First-principles data

A loss peak (mostly the O-H stretch of hydrogen-bonded OH bonded to Si) in the infrared difference spectrum (after less before, reacting groups only, field normal to the surface, 20 cm-1 line width) of the step O-H* + HfCl4 → O-HfCl3* + HCl on OH-terminated 4H-SiC(0001) (one OH per surface Si atom) (1.0 nm² supercell) was studied in r2SCAN+rVV10 (remark: an idealized termination; the product may have lower forms), where its vibrational frequency in the harmonic approximation equals 3637 cm⁻¹.
Within r²SCAN, a sulfur–vacancy defect pair (SAs–VIn) in CuAu-I ordered In0.5Ga0.5As (chemically ordered alloy, most stable configuration at every charge state) (remark: one charge would lose its carrier to a band; not checked against measurements) is found to have a (2−/−) thermodynamic transition level above the valence band edge of 0.33 eV, a d(ET − EV)/dp, -1/-2 level of 4 meV/GPa and a d(EC − ET)/dp, -1/-2 level of 92 meV/GPa.
Within r2SCAN ΔSCF on r2SCAN+rVV10 geometries, a C atom (in C2H6In; bonded to 3 H and In; one of 2 alike) of the adsorbed product of the step InMe3 → InMe2* + Me* on adsorbate-free Cu(111) (surface coverage 1.14 nm⁻²) (remark: not checked against measurements; the product may have lower forms) is found to have a work-function-corrected C 1s BE shift (adsorbate-free surface Φ added) relative to C coordinated to 3 H and one In in trimethylindium (TMI) vapor of -1.46 eV, an initial-state part of the C 1s shift (relative to C bonded to 3 H and In in gaseous InMe3, after adding the adsorbate-free surface's work function) of 0.72 eV and a final-state (screening) part of the C 1s shift (relative to C bonded to 3 H and In in gaseous InMe3, after adding the adsorbate-free surface's work function) of -2.18 eV.
The ligand transfer F* + AlH(CH3)2 → H* + AlF(CH3)2, which hands H to a top In atom (originally bonded to 3 O and 3 F) on fluorinated bixbyite In2O3(111) with 3.4 F/nm² (surface unit cell of 1.78 nm²) was studied in r2SCAN+rVV10, where its interatomic H-In distance in the activated complex (bond made by the reaction) equals 1.75 Å, its interatomic Al-F distance in the activated complex (bond made by the reaction) equals 2.48 Å, its aluminum-hydrogen distance in the transition-state geometry, for the bond that breaks equals 2.06 Å, its fluorine-indium distance in the transition-state geometry, for the bond that breaks equals 2.42 Å and its lower bound on the barrier's imaginary frequency along the reaction coordinate at the transition state equals 107 cm⁻¹.